{"compound": "C2/m BiSe2(10-1) on I4/mmm Ba2PbO4(001)", "method": "r2SCAN+rVV10", "work of separation [J/m²]": 0.70, "interface dipole [eV]": 2.48}